{"formula": "CuInS₂ (copper indium sulfide)", "sg": "Pnma", "case": "(100) face, 6.4 Å film", "xc": "DFT-r2SCAN", "ionization potential [eV]": 5.94, "measured": "CuInS2 (I-42d): ionisation energy 5.05 eV"}
{"formula": "PtAgBi₂O₆", "sg": "R3", "case": "neutral Hᵢ center, 30-atom cell", "xc": "OFR2", "remark": "doubtful: the average over energy may be far from the value at the Fermi level itself, and can even change the other way", "density of states within about 0.4 eV of the Fermi level [states/eV per atom]": 0.310}